Computed values

- Cr on Mo's site beside O on S's site in free-standing monolayer 2H-MoS2: HSE06 (remark: a hybrid suits the metal reservoir poorly; a lower bound, as the guest's own compounds aren't counted; not checked against measurements) E_f(X⁰) under Mo-rich conditions (μ_Cr from bulk bcc Cr, μ_O from gas-phase O2) -0.64 eV, E_f(X⁰) under S-rich conditions (μ_Cr from bulk bcc Cr, μ_O from gas-phase O2) -2.10 eV
- zinc-blende GaP (space group F-43m), vacancy of Ga, charge -2, spin 1/2, about C3v symmetry, nucleus: P with 4 Ga at 2.36 to 2.39 Å, 3.83 Å from the atom with the most spin, mean of 3 alike: HSE06 (remark: the isotropic part lacks core polarization) ³¹P principal hyperfine coupling constant (smallest in magnitude) 27.5 MHz, median-magnitude eigenvalue of A(³¹P) 28.3 MHz, ³¹P HFC Azz (principal value of largest magnitude) 76.5 MHz
- initially bare wurtzite ZnO(10-10) slab with 1.5 adsorbed HBr per nm², 1.34 nm² supercell: HSE06//r2SCAN+rVV10 Ev of the slab relative to E_vac -6.96 eV, E_CBM − E_vac of the slab -4.38 eV
- diamond cubic Si (space group Fd-3m, #227), sodium at an interstitial site, chemical potentials referenced to the elemental phases: HSE06 (remark: a lower state may be missing; not checked against measurements) formation energy with the Fermi level at midgap 1.67 eV, ground-state defect charge for EF − EV = Eg/2 1 e, formation energy (charge +1, Fermi level at VBM) 1.09 eV
- CoSi2(111) (bare, Si-Co-Si termination), O atom (in OH; bonded to H, and to Si and Co of the surface; donating an H bond to O) of reacted H2O2 (split into OH (on Si) and OH (on Co and Si)), adsorption density 0.91 nm⁻²: r2SCAN on r2SCAN+rVV10 geometries (remark: other products may be lower) Bader atomic charge q(O) in the electronic ground state -1.40 e, O Bader charge (core-hole state, incl. hole charge) -1.09 e, extra electrons in the adsorbate's Bader volumes with the core hole relative to the ground state (overestimate of charge transfer) 0.38
- binding of Cl⁻ to [BiCl4(H2O)2]⁻ in water to give [BiCl5(H2O)]²⁻ and H2O: DLPNO-CCSD(T)/CBS//B3LYP-D4 plus ωB97M-V/SMD solvation with no outer waters (remark: the same calculation in ωB97M-V/SMD missed its lab check; the method's mean absolute error on like measurements is 9.5 log units) log K for binding at 25 °C 5.7
- amorphous SiO2 with 4.1 OH per nm², tetrakis(ethylmethylamido)hafnium adsorbed on a full inhibitor layer of acetic acid (bound by AcOH + OH* → C2H3O2* + H2O; 3.4 per nm²), 1.45 nm² cell: r2SCAN+rVV10 (remark: one patch of a glass that a learned potential made; the slab has a lower form) shortest distance from the molecule's Hf to an inhibitor's O 2.36 Å, height of the precursor's Hf relative to the undisturbed layer's topmost non-H atom 0.8 Å, Bader charge of the adsorbate 0.06 e
- bare, unpassivated amorphous InGaZnO4, intact adsorbed (3-dimethylaminopropyl)dimethylindium, adsorption density 0.86 nm⁻²: r2SCAN on r2SCAN+rVV10 geometries (remark: one small patch, and a learned potential made the glass; partly dissociated, with a bond stretched by over 18%; at best metastable, as a reacted form is lower) vacuum-level shift upon adsorption (vs. the adsorbate-free surface) -2.02 eV
- Ga-P bond breaking by H2O in the water-solvated Ga(OH)2(H2O)-PH2 cluster model of GaP, no further explicit waters, etchant at 1 mol/L, hydrolysis: r2SCAN-D4/SMD//B3LYP-D4 (remark: this method missed its lab check; in ωB97M-V/SMD it lies below a neighboring minimum, so is no barrier from that side; includes the metal's uptake of water; the metal may hold too few waters) relative free energy of TS2 at 25 °C (Ga-P cleavage, separated reactants taken as zero) 10.9 kJ/mol
- a-InGaZnO (In:Ga:Zn = 2:1:1), Ga atom (bonded to 4 O; 3.12 Å from the defect) at interstitial H (charge -1; as H on metal; nearest metals Ga at 1.7 Å, Ga at 1.7 Å, Ga at 2.8 Å, Ga at 3.1 Å and Zn at 3.3 Å): r2SCAN (remark: not checked against measurements; a learned potential made the glass; usually not the lowest form at this charge; without the cell's charged background, about 0.2 eV higher per unit of positive charge; with the core hole its sign may differ) initial-state Ga 1s core-level shift (CLS) from the mean Ga binding energy in the defect-free film 0.07 eV, initial-state Ga 1s core-level binding energy shift relative to the same atom in the defect-free structure -0.49 eV
- FE BaTiO3 (tetragonal, P4mm, (001) orientation) between the Ir-terminated faces of two IrAl(001) electrodes shorted together, 17 cation planes with TiO2 outermost, IrAl (structure type CsCl) strained to the film's in-plane cell, sharp-interface monodomain model, planes indexed across the film from the tail to the head of P: r2SCAN+rVV10 (remark: not checked against measurements; the electrode is strained by up to 6.2%) average Bader charge of the cations in cation plane 13 2.29 e, average Bader charge of the cations in cation plane 14 1.56 e, average Bader charge of the cations in cation plane 15 2.28 e, average Bader charge of the cations in cation plane 16 1.56 e, average Bader charge of the cations in cation plane 17 2.08 e
- added Al atom in a-W36Si14N50, largest-void insertion with ionic relaxation, mean of the per-site values: r2SCAN (remark: a learned potential made the glass) net Bader charge on Al in the relaxed resting position 2.35 e, volume enclosed by the zero-flux surfaces around Al at its equilibrium site 5.3 Å3, local magnetic moment of Al in the relaxed position 0.0 μB, nearest-neighbour distance from Al at its equilibrium position 1.87 Å
- the reaction cyclo[CH2CHCHCHCHCH]* → CH2CHCHCHCHCH* on Cu(111): RPBE//rev-vdW-DF2 transition-state energy relative to the adsorbed reactant 1.89 eV
- bare anatase TiO2(101), etch step *TiCl3 + HCl(g) → *TiCl3-Cl + H (on 1 O) (HCl splitting its H-Cl bond; once the site has reacted with 3 HCl), 1.16 nm² cell: HSE06-D3(BJ)//r2SCAN+rVV10 (remark: not checked against measurements; a higher saddle may lie on the way; a lower path may exist; other bonds change too; the product isn't quite the equation's; the saddle covers only a later part of the step; the saddle covers only part of the step; the saddle may be that of another motion) Eb,rev 0.67 eV
- Nb (space group Im-3m), in shear on (110) along [1-11], other stresses relaxed: PBEsol (remark: the same calculation in r2SCAN missed its lab check) ideal shear strength τ_max (first peak of true stress vs. strain) 7.72 GPa
- α-Al2O3, gallium-for-aluminum substitution, charge +1, spin 1/2, about C1 symmetry, nucleus: Al with 6 O at 1.83 to 2.03 Å, 2.03 Å from the atom with the most spin: HSE06 ²⁷Al quadrupolar coupling constant 3.73 MHz, EFG asymmetry (Vxx − Vyy)/Vzz 0.38, N↑ − N↓ in the atom's Voronoi cell -0.004 electrons, s-orbital spin population in the atom's PAW sphere -0.001 electrons, p-projected spin magnetization within the atom's PAW sphere -0.002 electrons, d-orbital spin population in the atom's PAW sphere -0.001 electrons
- gas-phase dissociative ionization e⁻ + InMe2(CH2SiMe3) → InMe(CH2SiMe3)⁺ + CH3 + 2 e⁻: r2SCAN-D4//ωB97X-D3(BJ) (remark: not checked against measurements) thermochemical threshold at 0 K 8.07 eV
- a-InGaZnO (In:Ga:Zn = 3:1:1), O atom (bonded to 1 In and 2 Ga; 3.21 Å from the defect) at an O vacancy holding one H (charge +1; as H on metal; the missing O was bonded to 3 In and 1 Ga; nearest metals Ga at 1.7 Å, In at 2.3 Å, In at 2.6 Å, In at 2.7 Å and In at 3.3 Å): r2SCAN (remark: such values missed their lab check; a learned potential made the glass) C_Q (e²qQ/h) of ¹⁷O 4.87 MHz, electric-field-gradient (EFG) asymmetry η 0.66
- HfO2 (space group P21/c), (100) surface, baddeleyite structure, axes a < b < c, β = 100°, 20.2 Å slab, relaxed in the 1×1 cell, cut between atomic planes 0.72 Å apart, with O outermost on both sides, for the Hf atom 1.03 Å below the outermost atom: r2SCAN z − z_bulk (z along the outward surface normal) -0.05 Å, magnitude of the lateral shift from the unrelaxed bulk position 0.15 Å, net Bader charge 2.57 e, shortest Hf-O interatomic distance 1.953 Å
- bond scission of adsorbed MoOF4 that gives MoF4* and O* on molybdenum (110): r2SCAN+rVV10//rev-vdW-DF2 (remark: this method puts whole depositions too far uphill) ΔE_rxn (species adsorbed separately) -0.98 eV
- gas-phase dissociative ionization e⁻ + SiMeF2 → SiMeF + F⁺ + 2 e⁻: B2GP-PLYP-D3(BJ)//ωB97X-D3(BJ) (remark: not checked against measurements) thermochemical threshold at 0 K 22.59 eV
- the aqueous cleavage of the Si-Cl bond of Si(SiH3)3-Cl (a cluster model of silicon after a halogen's etch) by water (helped by NH3), 3 further explicit waters, etchant at 1 mol/L, associative path: PBE0-D3(BJ)/SMD//B3LYP-D4 (remark: this method missed its lab check) Gibbs free energy of the reactant complex relative to the separated reactants at 25 °C 27.3 kJ/mol, G(adduct intermediate) − G(separated reactants) at 25 °C 21.7 kJ/mol, Gibbs free energy change from the separated reactants to the product complex at 25 °C -43.2 kJ/mol
- bond scission of adsorbed IrH(PF3) that gives Ir(PF3)* and H* on iridium (111): r2SCAN+rVV10//rev-vdW-DF2 (remark: the same calculation in rev-vdW-DF2 missed its lab check) transition-state energy relative to the adsorbed reactant 0.32 eV
- amorphous In-Ga-O with In:Ga = 1:1, O atom (bonded to 2 In and 1 Ga; to 1 In and 2 Ga without the defect; 3.35 Å from the defect) at an O vacancy (charge +2; the missing O was bonded to 1 In and 2 Ga; nearest metals In at 2.1 Å, Ga at 2.2 Å, Ga at 2.3 Å, Ga at 2.7 Å and Ga at 3.2 Å): LAK on r2SCAN geometries (remark: such values missed their lab check; a learned potential made the glass; includes a lasting rearrangement of the glass) C_Q (e²qQ/h) of ¹⁷O 3.52 MHz
- (Y, Li) co-doped anatase TiO2 (1 Y_Ti + 1 Li_i in 8 f.u.), minimum-energy configuration among those examined, symmetry P1, at zero applied stress, ideal anatase axes ordered a ≤ b: PBEsol (remark: not checked against measurements; functionals give different space groups; includes local shifts around the defects) average Ti polar off-centering along a 0.028 Å, mean Ti polar displacement along the b axis 0.014 Å, average Ti polar off-centering along c 0.066 Å
- amorphous In-Ga-O with In:Ga = 2:1, Ga atom (bonded to 4 O at 1.81 to 1.88 Å) (the lower in coupling of 2 such), quenched structure 1, no defects: r2SCAN with semicore states (remark: such values missed their lab check; a learned potential made the glass) C_Q(⁷¹Ga) 18.7 MHz
- a-InGaZnO (In:Ga:Zn = 2:3:1), H atom (neighbours Ga at 1.84 Å (which has 4 O), In at 2.03 Å (4 O); nearest O at 2.48 and 2.62 Å) at an O vacancy holding one H (charge 0; as H on metal; the missing O was bonded to 1 In and 2 Ga; nearest metals In at 1.8 Å, Ga at 1.9 Å, Ga at 2.4 Å, Zn at 2.8 Å and In at 3.0 Å): LAK on r2SCAN geometries (remark: a learned potential made the glass; this form is never the stable one in HSE06) s-orbital spin population in the atom's PAW sphere 0.069 electrons
- Cl atom loss from gaseous NiFCl to form NiF: PBE0-D3(BJ)//ωB97X-D3(BJ) (remark: not checked against measurements) bond dissociation energy at 0 K 4.28 eV
- freestanding (110)-oriented tetragonal Hf0.5Zr0.5O2 (P42/nmc) thin film with a thickness of 3 cation layers, pristine surface, alternating planes of hafnium and zirconium, indexed using lattice parameters 3.6, 3.6 and 5.2 Å: r2SCAN+rVV10 (remark: not checked against measurements; the film left that phase as it relaxed, and what it became depends on the search) bond length averaged over cation layer 1 as counted from each of the two surfaces 2.037 Å, bond length averaged over cation layer 2 as counted from each of the two surfaces 2.070 Å
- a parallel bilayer of MoSe2 in AbA BcB stacking, at -1% biaxial strain, sites lettered from the bottom, anions in capitals: optB86b-vdW (remark: not checked against measurements) valence band edge Ev relative to the vacuum above the top surface -5.415 eV, vacuum-aligned CBM (top-side vacuum reference) -4.148 eV
- the reaction CH2CHCCH2O* → CHCHCCH2O* + H* on Ru(10-15): harmonic transition-state theory on optB88-vdW//rev-vdW-DF2 (remark: the same calculation in rev-vdW-DF2 missed its lab check on barriers) log10 of the rate constant of the forward reaction in s⁻¹ at 200 °C 10.5, log10 of the rate constant of the forward reaction in s⁻¹ at 300 °C 10.9, log10 of the rate constant of the forward reaction in s⁻¹ at 400 °C 11.2, log10 of the reverse reaction rate per site in s⁻¹ at unit coverages and 300 °C 6.9
- bare W(110), reaction Mo(CO)6 → Mo(CO)5* + CO* at a full inhibitor layer of trimethoxy(propyl)silane (bound by Si(nPr)(OMe)3 → SiC5H13O2* + CH2O* + ½ H2; 2.0 per nm²), 1.48 nm² cell, gas at 10 Pa: transition-state theory on rev-vdW-DF2//r2SCAN+rVV10 (remark: not checked against measurements; a higher saddle may lie on the way; the inhibitors move aside, over an unknown barrier; with estimated vibrations) log10(forward TOF / s⁻¹) at 250 °C, without the back reaction 4.2